We ran r2SCAN meta-GGA on In replacing Y (In_Y) (17-fold site) in YSi3 (I4/mmm, #139) (1 in 8) and found that its average DOS within approximately ±0.4 eV of the Fermi level is 0.329 states/eV per atom.